Simulation summary

Crystal	Symmetry	Case	Functional	Distance from C to its nearest atom (at the core, charge 0) [Å]	Löwdin charge of C (at the core, charge 0) [e]	Distance of its best site from the core's centre (charge 0) [Å]	Excess Voronoi volume of its best site in the clean core (charge 0) [%]
Si	Fd-3m	interstitial C at the 90° Shockley partial, Burgers vector 1/6⟨112⟩, line along ⟨110⟩, glide plane (111), core structure: glide set, with the double-period reconstruction, one defect per 15.4 Å of line	r2SCAN	1.77	-0.99	1.0	2.0